Compound; Symmetry; Functional; Directionally averaged Drude plasma energy [eV]
CaTl5PbH; P4/nmm; r2SCAN+rVV10, from the Fermi surface; 4.76
Ba3Pt2Bi2I; R-3m; r2SCAN+rVV10, from the Fermi surface; 2.49
FeRuOs4; P-6m2; r2SCAN, from the Fermi surface; 5.35
Na2NiRuAs2; Ibam; r2SCAN, from the Fermi surface; 2.79